Calculated properties

At the r2SCAN+rVV10 level, layered hexagonal (held flat) GaN with Zn on 16.7% of the cation sites and Si on 16.7% of the cation sites (stress-free, one quasi-random Ga32Zn8Si8N48 cell) shows an effective coordination number of Ga of 3.6, an average first-shell bond length of Ga of 1.938 Å, an effective coordination number of Zn of 3.6, an average first-shell bond length of Zn of 2.009 Å, an effective coordination number of Si of 3.8 and an average first-shell bond length of Si of 1.798 Å.
At the scalar-relativistic r2SCAN level, an isolated pair of neutral Cs and Hf atoms (lowest electronic state found, spin-unrestricted) shows a total spin squared ⟨S²⟩ at an interatomic distance of 2.6 Å of 3.84, a total spin squared ⟨S²⟩ at an interatomic distance of 2.8 Å of 3.85 and a total spin squared ⟨S²⟩ at an interatomic distance of 3 Å of 3.86.
At the HSE06 level, Li on Ga's site in wurtzite GaN (P63mc) (charge 0, spin 1, about Cs symmetry, nucleus: Li with 4 N at 1.91 to 2.33 Å, part of the defect, 2.25 Å from the atom with the most spin) shows a p-projected spin magnetization within the atom's PAW sphere of 0.006 electrons.
According to harmonic transition-state theory on optB88-vdW//rev-vdW-DF2, the reaction cyclo[CH2CH2CH2CH2CH2]* → cyclo[CH2CH2CH2CH2CH]* + H* on Si-terminated TaSi2(10-12) (remark: the same calculation in rev-vdW-DF2 missed its lab check on barriers; the barrier may be too low, as DFT didn't follow the whole path) has a base-10 logarithm of the forward reaction rate constant in s⁻¹ at 200 °C of -0.7, a base-10 logarithm of the forward reaction rate constant in s⁻¹ at 300 °C of 1.4, a base-10 logarithm of the forward reaction rate constant in s⁻¹ at 400 °C of 3.0, a log₁₀(k_−1/s⁻¹), reverse step, per site with θ = 1 for each reacting adsorbate, T = 300 °C of 1.5 and a log10 of the reactive sticking probability at 300 °C of -9.8.
According to ωB97M-V//ωB97X-D3(BJ), gaseous Sn(O2CH) (name: (formato)tin) (remark: spin-contaminated) has a ΔE_relax of the anion (neutral geometry → rearranged minimum) of -0.43 eV.
At the a collision-limit estimate on ωB97M(2)//PBE0-D3(BJ) level, the gas-phase reaction CrO2(OEt)2 → CrO2(OEt) + OEt (remark: not checked against measurements) shows an upper-limit estimate of log10(k_∞ / s⁻¹) at T = 200 °C of -17.6, an upper-limit estimate of log10(k_∞ / s⁻¹) at T = 300 °C of -10.9 and an upper-limit estimate of log10(k_∞ / s⁻¹) at T = 400 °C of -6.2.
According to rev-vdW-DF2, the reaction Mo((CH3)3CN)(NH2)* → Mo((CH3)3CN)(NH)* + H* on Mo/N-terminated β-Mo2N(001) (remark: this method puts whole depositions too far uphill; the program warned about an electronic state) has an energy change of the surface reaction, each species adsorbed on its own of -0.01 eV.
According to r2SCAN, substitutional F at the O site in a-InGaZnO with In:Ga:Zn = 1:1:4 (E_F at CBM, vs. ½F2 and ½O2, original O-site coordination: 1 Ga (1.82 Å) + 2 Zn (1.89, 1.92 Å)) (remark: a learned potential made the glass; not checked against measurements; one site in one model; in a larger cell the conduction band may take its electrons) has a defect formation energy E^f[X^q] for q = -1 of 1.80 eV.
At the HSE06 level, N-site Sb (Sb_N) in β-silicon nitride (P63/m) (3-fold Si-coordinated N site, mean distance 1.74 Å, total magnetic moment 1 μB for q = -1 and 0 μB for q = -2, metastable configuration for q = -2) (remark: it has rearranged away from the named sites; one charge is never the lowest (negative U)) shows a ΔQ (-1/-2) of 1.99 amu^½ Å and a maximum atomic displacement between charge states -1 and -2 of 0.18 Å.
At the ωB97M-V//ωB97X-D3(BJ) level, gaseous RhCp(NH3) (name: ammine(cyclopentadienyl)rhodium) (remark: the singlet is spin-contaminated, so the true gap is probably about twice this) shows an electronic energy of the singlet state with respect to the triplet state of 0.24 eV.
According to PBEsol on rescaled r2SCAN geometries, a free-standing 0.69 nm thick (111) film of cubic Al (aluminum) (Fm-3m) (slab of 3 atomic layers, ordered Cl adlayer (7.3 atoms/nm²) on the top surface) (remark: partly reconstructed from the ideal cut) has an electronic density of states D(E_F) per atom of the conducting material of 0.469 states/(eV atom).
At the LDA level, wurtzite Al0.75Sc0.25N alloyed with Y at 16.7% of the cation sites (fully relaxed, one Al28Sc12Y8N48 SQS, uniform switching through the layered hexagonal (P6_3/mmc) structure) shows a ½ΔP on switching, c-axis component of 98.1 μC/cm2.
At the PBEsol on rescaled r2SCAN geometries (VASP) level, Be on In's site at the intrinsic stacking fault on (111) in cubic InSb (indium antimonide) (F-43m) (net charge -1 e) (remark: not checked against measurements; uncertain by about 0.005 eV from the potential step across the fault) shows a dopant segregation energy at the site closest to the fault plane, taken from the side of the polar fault with the lower dopant energy, negative values meaning segregation is favored of 0.053 eV and a minimum segregation energy over sites near the planar fault, for the side of the polar fault on which the defect has the lower energy, negative if bound to the fault of 0.016 eV.
At the CCSD(T)//PBE0-D3(BJ) level, the gas-phase reaction Al(N(CH3)2)2(acac) → Al(N(CH3)2)2(CH3) + CH3C(O)CHCO (acac: acetylacetonate) (remark: not checked against measurements) shows a reaction enthalpy at 298 K of 332.3 kJ/mol.
At the HSE06 (relaxed in HSE06) + transition-state theory with r2SCAN prefactors level, amorphous InGaZnO4 with an O vacancy, quenched at a rate of 3 K/ps (simulation cell of 168 atoms, sample ID 2) (remark: a learned potential made the glass; not checked against measurements; corrected for the glass's own relaxation) shows an Arrhenius E_a of defect diffusivity D, charge +2, 100–400 °C of 1.55 eV and a log10 of the Arrhenius prefactor of the diffusivity in cm²/s for charge +2 between 100 and 400 °C of 0.6.
According to RPBE, the O atom occupying a grain-boundary interstice in hcp Ru, asymmetric 64° boundary, (8 -9 1 12)/(3 2 -5 -18) (site at rank 116 of 159 in descending stability according to a machine-learned interatomic potential, solute atoms per area 0.8 nm⁻²) (remark: not checked against measurements) has a solute segregation energy with respect to the most stable solute site in bulk Ru (negative for attraction) of -0.51 eV.
According to LDA, polar orthorhombic ZrO2 (space group 29) with cation-site Sc at 6.25% and compensating O vacancies on 1.56% of the O sublattice (in-plane lattice fixed to the polar phase's (001) plane at 0% biaxial strain, most stable orientation of this phase, one Zr30Sc2O63 special quasirandom structure) (remark: not checked against measurements) has a relative energy (polar Pca2_1 film = 0) of 0.0 meV per formula unit.
At the HSE06 level, an O–O defect pair (O_i–O_i) in monoclinic gallium oxide (charge -1, spin 1/2, about Ci symmetry, nucleus: O with 3 Ga at 1.84 to 1.96 Å, 2.52 Å from the atom with the most spin, mean of 2 alike) (remark: this charge is never the stable one) shows a p-projected spin magnetization within the atom's PAW sphere of 0.013 electrons.
According to r2SCAN+rVV10, fluorinated bixbyite In2O3(111), with 3.4 bridging F per nm², after adsorbing 2.3 HF per nm² (1.78 nm² cell) (remark: a rebuilt layer, which a real surface needn't reach) has a Q_Bader (mean) of added F bound to 1 In of -0.76 e and a d_F-In (avg.), added F bound to 1 In of 2.014 Å.
At the CCSD(T)//ωB97X-D3(BJ) level, the gas-phase dissociative electron attachment e⁻ + SiMe3(NHMe) → SiMe2(NHMe) + CH3⁻ (remark: not checked against measurements) shows a 0 K thermochemical limit for the reaction of 3.83 eV.
At the r2SCAN level, a C interstitial (C_i) in monoclinic zirconia (charge state +2, C1 symmetry) shows an average C–O bond length over 2 bonds to the defect C of 1.316 Å and a total magnetic moment (spin contribution) of 0 Bohr magnetons.
According to transition-state theory on rev-vdW-DF2//r2SCAN+rVV10 (no better than guessing on published processes), the initial uptake of Si2Cl6 after the inhibitor aniline (100 Pa; a layer with a one-molecule gap in each cell wherever it stays) on W(110) (bare) against a-Si3N4 terminated by NH2 at 4.3 per nm² and NH at 4.3 per nm² (precursor pressure of 10 Pa) (remark: this method missed its lab check on sticking probabilities; first steps on ideal surfaces, not a film's selectivity; one patch of a glass that a learned potential made; the slab has a lower form; this approach missed its lab check on selectivity; uptake on W(110) may be too high) has a log10 of the ratio of the uptake rate on W(110) to that on Si3N4 at 250 °C of 2.5, a log10 of the ratio of the uptake rate on W(110) to that on Si3N4 at 400 °C of 3.4 and a log10 of the ratio of the uptake rate on W(110) to that on Si3N4 at 550 °C of 3.9.
At the transition-state theory on r2SCAN+rVV10 level, MoO2Cl2 adsorbed on a full inhibitor layer of trimethoxy(propyl)silane (bound by Si(nPr)(OMe)3 → SiC6H15O3* + ½ H2; 1.8 per nm²), less one molecule per cell, on bare Pt(111) (1.67 nm² cell, gas at 10 Pa) (remark: not checked against measurements; with estimated vibrations) shows a log10 of the fractional coverage of physisorbed or chemisorbed intact molecules in equilibrium with the gas at 400 °C, not counting reactions of 0.0.
At the RPBE//rev-vdW-DF2 level, CH3CH(CH3)NC(CH2)NC(CH3)CH3 adsorbed on Ni/Si-terminated NiSi(111) (remark: the same calculation in rev-vdW-DF2 missed its lab check) shows a formation energy w.r.t. CH4(g) + NH3(g) + H2(g) of 9.54 eV.
At the optB88-vdW on rev-vdW-DF2 geometries level, an ordered monolayer of the carboxylic acid C7H6O2 (R-COOH → RCOO* + ½ H2, R = phenyl) on bare Cu(111) (remark: this kind of calculation missed its lab check) shows a SAM packing density with the lowest energy per adsorbate (3.64 vs 4.55 vs 5.21) of 4.55 molecules/nm².
At the r2SCAN+rVV10 level, selenium ad-atom on a free-standing single sheet of hexagonal BN (remark: such values missed their lab check) shows an acceptor level (0/−) above E_v of 3.14 eV and a defect level ε(0/-1) with respect to the vacuum level of -2.90 eV.
At the HISS level, near-interface V_O in a HfO2/SiO2/Si(110) heterostructure (in SiO2 (amorphous), 2.5 Å away from its boundary with the upper (110) side of the Si slab, interface no. 1, site with 2-fold silicon coordination) (remark: one site in one model; not converged with the cell's size; the same calculation in HSE06 missed its lab check) shows a defect effective U parameter centered on charge state +1 of -3.42 eV.
At the RPBE on rescaled rev-vdW-DF2 geometries level, Ti_Mo in MoSi2(112) (tetragonal, Si-terminated, site depth 1.1 Å) (remark: the same calculation in rev-vdW-DF2 missed its lab check on pure metals) shows an E_sub (Ti replacing Mo, solid Ti and Mo as references) of 0.05 eV and a segregation energy relative to the equivalent site 5.0 Å below the surface (negative if this site is favored) of -0.42 eV.
According to PBEsol, polar orthorhombic (Pca21) HfO2 with uncompensated vacancies on 3.12% of the O sites ((111) film at -2% biaxial strain, Hf32O62 cell, single domain, axis 1 the long one and 3 along the polarization as counted from fluorite) (remark: not checked against measurements) has a second-order elastic constant C44 of 94 GPa, a second-order elastic constant C55 of 102 GPa and a second-order elastic constant C66 of 143 GPa.
According to r2SCAN + Kubo-Greenwood on PBEsol geometries, randomly placed Si atoms on Ta sites in TaC (Fm-3m) (2.9 per 100 lattice sites, or 6% of the Ta sites, atoms at rest, averaged over directions) (remark: not checked against measurements) has a residual electrical resistivity of 29.0 μΩ-cm and a specific residual resistivity of the defects ρ_0/c of 10 μΩ cm per % of sites.
At the HSE06 level, Si-site Os (Os_Si) in alpha-quartz silica (charge +1, spin 1/2, about C2 symmetry, nucleus: Si with 4 O at 1.60 to 1.62 Å, 5.56 Å from the atom with the most spin, mean of 2 alike) shows an integrated spin magnetization in the atom's Voronoi volume of 0.000 electrons.
According to r2SCAN-D4//ωB97X-D3(BJ), gaseous SiH (name: silylidyne radical) has an adiabatic ionization energy (AIE) of 8.20 eV.